DFT results

1. decomposition of *CH₃OH to *CH₃ and *OH on CH₂CHCH₂-modified Rh(111) (CH₂CHCH₂ coverage 3.0 nm⁻²), 1.01 nm² surface supercell: r2SCAN+rVV10//rev-vdW-DF2 (remark: not checked against measurements; the slab's lower magnetic state isn't used) reaction energy with each species adsorbed separately -0.36 eV